Simulation summary

At the GFN1-xTB (tight binding) level, Al<sub>3</sub>Ga<sub>3</sub>P<sub>2</sub>As<sub>3</sub>Sb (#8) shows a compression modulus of 64 GPa.

According to HSE06, the (11-20) surface of In2AlP3 (P3m1) (4.1 Å film) has a theoretical E<sub>g</sub>^dir of 2.862 eV.